Simulation summary

With PBE0-D3(BJ)//ωB97X-D3(BJ), we obtain for the pre-reactive complex for the protonolysis reaction TiHF3 + H2 → TiH2F2 + HF in the gas phase (total electron spin 0) (remark: not checked against measurements) an enthalpy change from the free reactants at 298 K of 1.2 kJ mol⁻¹.